PET-OMAD-S (machine-learned potential) gives TaRu₂Ge (I4/mmm) a formation energy of -0.38 eV per atom.

PBEsol predicts that NiHfAs₂ (Pnma) has a formation energy of -0.70 eV per atom.